compound	symmetry	case	functional	remark	result
amorphous In-Ga-Zn-O (In:Ga:Zn = 1:3:2)	-	Ga atom (bonded to 5 O; 2.69 Å from the defect) at interstitial H (charge -1; as a hydroxyl; nearest metals Ga at 2.4 Å, Ga at 2.7 Å, Ga at 2.7 Å, In at 2.7 Å and In at 2.8 Å)	r2SCAN meta-GGA	not checked against measurements; a learned potential made the glass; metals trap two of the electrons, and in HSE06 such forms are almost never as stable as charge +1; without the cell's charged background, about 0.2 eV higher per unit of positive charge; with the core hole its sign may differ	Ga 1s BE shift (initial state only) vs. mean Ga BE of the defect-free film -0.06 eV; ΔEB(Ga 1s, initial state) with respect to the same site in the defect-free cell -0.06 eV
hydroxylated α-Al2O3(0001) (15.3 bridging OH nm⁻²)	-	reaction O-H* + ZrBr4 → O-ZrBr3* + HBr (first ligand exchange), lateral cell size 1.37 nm²	r2SCAN+rVV10	not checked against measurements	pre-reaction adsorption energy (negative = energetically favorable) -2.76 eV; reaction energy from separated reactants to separated products -1.31 eV; energy of the separated products relative to the separated reactants for the best site identified -1.83 eV
GaSb (space group F-43m) doped with O to 1.1×10²¹ cm⁻³ (6.25% substitution of Sb)	-	supercell with periodic neutral dopants, lattice constants from r2SCAN+rVV10 for the undoped host, 3m site, no spin-orbit	r2SCAN meta-GGA	not checked against measurements	theoretical band gap Eg of the undoped host 0.505 eV
fluorinated monoclinic HfO2(-111), with 18.3 F per nm², after adding 6.1 HF per nm²	-	one impact of a neutral 50 eV Ar atom, incidence along the normal, b = 1.11 Å to F at height 1.6 Å above the top and b = 1.72 Å to F at height 1.2 Å above the top, aimed 0.1 Å from the highest Hf atom, slab at 0 K, depths referenced to the host's highest atom, positive below, negative above	r2SCAN molecular dynamics	the total energy wasn't well conserved; one trajectory, not a mean	lattice kinetic energy of the slab at time 346.5 fs 10.53 eV
Ge (germanium)	-	C at a substitutional site paired with N at a substitutional site, at the measured lattice, charge 0, spin 1/2, about C3v symmetry, nucleus: Ge with 4 Ge at 2.45 Å, 5.78 Å from the atom with the most spin, mean of 3 alike	r2SCAN on HSE06 geometries	the isotropic part lacks core polarization	⁷³Ge Fermi contact hyperfine interaction -3.48 MHz; anisotropic ⁷³Ge hyperfine coupling constant b (A∥ = a + 2b) -0.93 MHz
β-trisilicon tetranitride	-	C replacing Si paired with Ti replacing Si, total magnetic moment 0 μB for q = 0 and 1 μB for q = -1, metastable configuration at q = 0	HSE06 + one-dimensional multiphonon theory	from an extrapolated curve; other routes probably dominate; depends on where the coupling is taken; such values missed their lab check badly, and real capture can be far faster	direct NMP electron capture cross section, 300 K, charge state 0 2.8e-22 cm²; direct NMP electron capture cross section, 150 K, charge state 0 2.4e-22 cm²; direct NMP electron capture cross section, 450 K, charge state 0 6.3e-22 cm²; electron trapping coefficient at room temperature via direct multiphonon emission, trap charge state 0 prior to capture 3.9e-15 cm³/s; local Arrhenius activation energy of the electron-capture cross-section σn at about 300 K, trap charge 0 before capture 0.03 eV
AlClI2* on Al-terminated Ni2Al3(10-11)	-	-	rev-vdW-DF2	-	change in zero-point energy upon adsorption 0.01 eV; net adsorbate charge (Bader partitioning of the electron density) -1.21 e; work function shift on adsorption at 1 adsorbate per 1.21 nm² 0.74 eV; ω_max of the adsorbate (harmonic) 499 cm^-1
Si-doped cubic SrTiO3 (Pm-3m) with 3.7% of the Ti sites substituted (6.2×10²⁰ cm⁻³)	-	periodic neutral impurities, r2SCAN lattice of the undoped host, spin-orbit coupling neglected	TASK on r2SCAN geometries	not checked against measurements	doping-induced valence band edge shift (aligned at the host cores) 0.044 eV; unfolded weight at the valence band edge Ev 98 %; Si character at the top of the valence band 0.0 %; dopant-induced CB edge shift (host-core reference) 0.011 eV; remaining spectral weight at the bottom of the conduction band 90 %; Si character of the CBM 0.0 %
8-formula-unit SrHfO3 perovskite supercell with 2 Sn substituted for Hf	-	single stress-free SQS, space group P21/m, pseudocubic axes a ≤ b ≤ c, single-domain response at 0 K and constant strain	DFT (PBEsol)	the same calculation in r2SCAN+rVV10 missed its lab check	lowest principal static dielectric constant 22.9; intermediate principal component of the diagonalized static dielectric tensor 26.3; highest principal value of the static permittivity tensor 27.2
formation of [Mn(C2O4)(H2O)4]⁺ from [Mn(H2O)6]³⁺ and C2O4²⁻ in aqueous solution with release of 2 H2O	-	ligand, in any protonation state: oxalate	r2SCAN-D4/SMD//B3LYP-D4 with 12 explicit outer waters	the same calculation in ωB97M-V/SMD missed its lab check; the method's mean absolute error on like measurements is 2.9 log units	log10 of the association constant at 25 °C 14.8
clean Cu(111)	-	surface Cu atom (bonded to 9 Cu, and to Ti of the adsorbate; 0.1 Å above the adsorbate-free surface's top heavy atom) beside intact adsorbed Ti(NMe2)4, areal coverage of 0.67 per square nanometer	r2SCAN+rVV10	-	smallest bond length d(Cu–Cu) 2.47 Å; longest Cu-Cu bond distance 2.58 Å; length of the Cu-Ti bond to the adsorbed species 3.09 Å
amorphous Hf2Si2O5N2 with one added Co atom	-	charge state q = 0, lowest-energy site per supercell, averaged over supercells	HSE06 on r2SCAN geometries	not checked against measurements; a learned potential made the glass	incorporation energy relative to an isolated Co atom -1.66 eV
aqueous-phase oxidation of Zn(OH)(H2O)2-SeH (a model cluster for ZnSe) with H2O2 at the Zn-Se bond	-	multistep oxidation in 1 M etchant with 3 extra explicit solvent waters	ωB97M-V/SMD//B3LYP-D4	this method missed its lab check; the change with temperature is unreliable; probably too high, as this functional overestimates saddles with a long O-O bond; the metal has fewer neighbors than in many solids, so may react far more easily than its film; the metal may hold too few waters; ωB97M-V's barriers on metals are below measured ones	Gibbs free energy barrier at 80 °C (largest rise from the reactants or any preceding minimum) 125.0 kJ mol⁻¹; per-bond log10 TST rate (rate in s⁻¹) for 1 M etchant at T = 80 °C -5.6
wurtzite ZnO with Cd on 25% of the cation sites	-	(0001) film at -3% biaxial strain, one quasi-random Zn36Cd12O48 cell, uniform polarization reversal through the layered hexagonal structure	r2SCAN meta-GGA	not checked against measurements	polarization switching barrier 336.2 meV per formula unit; energy difference between the reversed and initial states at fixed dopant positions 1.0 meV per formula unit; spontaneous polarization Ps (half the switched charge along c) 92.2 μC/cm²
cubic diamond (carbon)	-	Mg at a substitutional site paired with the H interstitial, charge +1, spin 1, about C3v symmetry, nucleus: C with 4 C at 1.47 to 1.56 Å, 1.47 Å from the atom with the most spin, mean of 6 alike	DD-PBE0 on HSE06 geometries	-	¹³C isotropic hyperfine parameter a_iso -6.73 MHz; anisotropic ¹³C HFC A_aniso (A∥ = A_iso + 2A_aniso) 1.32 MHz; integrated spin magnetization in the atom's Voronoi volume 0.011 electrons
a-InGaO (In:Ga = 1:5)	-	O atom (bonded to 1 In and 2 Ga; 3.84 Å from the defect) at interstitial H (charge -1; as H on metal; nearest metals Ga at 1.5 Å, Ga at 2.3 Å, Ga at 2.9 Å, Ga at 3.3 Å and In at 3.4 Å)	r2SCAN meta-GGA	not checked against measurements; a learned potential made the glass; usually not the lowest form at this charge; without the cell's charged background, about 0.2 eV higher per unit of positive charge; with the core hole its sign may differ	O 1s BE shift (initial state only) vs. mean O BE of the defect-free film 0.29 eV; ΔEB(O 1s, initial state) with respect to the same site in the defect-free cell -0.08 eV
4H-carborundum	-	Al replacing C, at the k site of the C sublattice, magnetization 1 μB (charge state +2) and 2 μB (charge state +1), metastable geometry in charge state +1	HSE06 + one-dimensional multiphonon theory	the same atoms are lower as another defect; the spin is unsure; a lower electronic state was found; the carrier changes its orbital on the way; from an extrapolated curve; other routes probably dominate; such values missed their lab check badly, and real capture can be far faster	direct nonradiative multiphonon hole capture cross section at room temperature, initial charge state +1 9.3e-19 cm²; direct nonradiative multiphonon hole capture cross section at T = 150 K, initial charge state +1 1.8e-19 cm²; direct nonradiative multiphonon hole capture cross section at T = 450 K, initial charge state +1 1.8e-18 cm²; direct multiphonon hole capture coefficient at room temperature for the defect in charge state +1 8.5e-12 cm³/s; Ea of the hole-capture cross-section σp(T) around 300 K (initial charge state q = +1) 0.05 eV
clean silicon (111) surface with its 2×2 adatom–rest-atom reconstruction	-	Mo atom (in ClMoO2; bonded to 2 O and Cl, and to Si of the surface) of reacted MoO2Cl2 (split into ClMoO2 (on Si) and Cl (on Si)), areal coverage of 0.65 per square nanometer	PBEsol ΔSCF on r2SCAN+rVV10 geometries	not checked against measurements; the real surface's full reconstruction is left out; other products may be lower; less sure, as electrons probably drifted into a level that the hole pulls down; about the mean of a spin-split line; less sure for a transition metal in a compound	Mo 3d5/2 BE shift relative to gas-phase MoO2Cl2 (Mo bonded to 2 O and 2 Cl) -5.38 eV
β-phase Ga2O3(010) surface after hydroxylation, with areal densities of 5.8 nm⁻² for terminal OH and 5.8 nm⁻² for bridging OH	-	reaction O-In(acac)2* + H2O → O-In(OH)(acac)* + Hacac (co-reactant's ligand exchange; following O-H* + In(acac)3 → O-In(acac)2* + Hacac; the grafted In is bonded to one O and two OH of the surface), lateral cell area of 1.37 nm²	ωB97M-V//r2SCAN+rVV10	not checked against measurements; the reference surface relaxed to a lower form	ΔE_ads before reaction (negative if bound) -0.93 eV; reaction energy from separated reactants to separated products 0.73 eV; ΔE_rxn from the separated reactants to the separated products, at the most favourable site found 0.29 eV; ΔE_rxn from the separated reactants to the adsorbed products, prior to desorption 0.42 eV; energy cost of desorbing the gaseous product from the surface 0.31 eV
amorphous Ru72B28 with one added Au atom	-	relaxation started from the biggest holes in the network, averaged over sites	r2SCAN meta-GGA	not checked against measurements; a learned potential made the glass	insertion energy relative to bulk Au 1.90 eV
reaction Ni(cyclo[C(CHCH3)CHCHCHCH])(EtCp)* → Ni(EtCp)* + cyclo[C(CHCH3)CHCHCHCH]* on Ni/Si-terminated NiSi(010) (axes b < a < c)	-	-	rev-vdW-DF2	the surface itself rearranges	stretched Ni-C bond length in the TS geometry (bond breaking) 2.65 Å; magnitude of the TS imaginary frequency with the slab atoms held fixed 60 cm^-1; Bader charge on the adsorbate in the transition state (net) -1.64 e; ZPE correction to Ea,fwd -0.03 eV
α-cristobalite SiO2(101) with 4.9 NH2 per nm²	-	etch step (*O)SiF3 + H2O(g) → *OH + SiF3(OH)(g) (H2O breaking the last Si-O back bond; once the site has reacted with 2 HF), 1.63 nm² cell	transition-state theory on HSE06-D3(BJ)//r2SCAN+rVV10 with a ωB97M-V cluster correction	r2SCAN+rVV10 missed its lab check on barriers; the surface is metastable, as it has a lower form	decadic logarithm of the barrier-crossing frequency per vacant site in s⁻¹ from the gas at 1 Torr and 25 °C -11.9; decadic logarithm of the barrier-crossing frequency per vacant site in s⁻¹ from the gas at 1 Torr and 250 °C -6.3; decadic logarithm of the barrier-crossing frequency per vacant site in s⁻¹ from the gas at 1 Torr and 600 °C -3.3; log10(k/s⁻¹) for barrier crossing from the adsorbed state at 25 °C -8.1; log10(k/s⁻¹) for barrier crossing from the adsorbed state at 250 °C 0.9; log10(k/s⁻¹) for barrier crossing from the adsorbed state at 600 °C 5.8
NbAl3	I4/mmm	Os migration by the vacancy mechanism, on Al's site, paired with a vacancy of Al	r2SCAN meta-GGA	not checked against measurements; activation energies built on it missed their lab check	migration barrier within the (001) plane 1.33 eV; upper-bound activation energy for migration in three dimensions 1.73 eV; maximum saddle-point energy of the dopant-moving jumps, with the lowest dopant–vacancy pair as zero 1.33 eV
N-substituted o-ZrO2 (Pca2₁, polar) with N on 3.12% of anion sites and compensating vacancies on 1.56% of O sites	-	(111) film, +2% biaxial strain, Zr32O61N2 supercell, uniform switching with O crossing the cation planes via Pbcm	r2SCAN+rVV10	not checked against measurements	polarization switching barrier 159.7 meV per formula unit; energy difference between the reversed and initial states at fixed dopant positions 17.4 meV per formula unit; spontaneous polarization Ps (half the switched charge along c) 70.1 μC/cm²; OOP spontaneous polarization 39.8 μC/cm²